When a neutral S vacancy (site 1 of 2) in Sc4S3 (Cmmm) (28-atom cell) is calculated with r²SCAN, the mean radial displacement of the defect's first coordination shell (positive outward) is -0.042 angstrom and the maximum host-atom displacement is 0.171 angstrom.